Calculated properties

compound & space group & theory & remark & formation enthalpy [eV/atom] \\
\hline
Cu₂Al₂SeTe₃ & Cm & PBEsol+D3(BJ) & doubtful: it includes the strain energy of another functional's geometry & -0.2 \\
K₂CdGeSe₄ & I4̄2m & PET-MAD-S 1.6 (machine-learned potential) & - & -1.0 \\
Rb₂SrSe₂O₈ & R3̄m & MACE-MPA-0 (machine-learned potential) & - & -1.7 \\
V₃CoNi₂ & P4/mmm & DFT (PBEsol) & - & -0.2 \\
Ca₄Pd₂N & I4/mmm & vdW-DF2 & doubtful: it includes the strain energy of another functional's geometry & -0.9 \\
Ta₆W₅Al & Immm & r2SCAN+rVV10 & - & -0.1 \\
In₂AlGa₃P₆ & Cm & DFT (r2SCAN) & - & -0.3 \\
Sn₂Ge₃C & Imm2 & PBEsol+D3 & doubtful: it includes the strain energy of another functional's geometry & 0.4 \\
RbAu2PSe4 & I222 & DFT-LDA & doubtful: it includes the strain energy of another functional's geometry & -0.3 \\
HfTiBi & Pnma & hybrid DFT (HSE06) & doubtful: it includes the strain energy of another functional's geometry & -0.2 \\
In₂GaSb₃ & Imm2 & PET-OMat-S (machine-learned potential) & - & -0.1 \\
Sr₄PdAu₇Sn₂Ge₆ & I4̄2m & DFT (r2SCAN) & - & -0.6 \\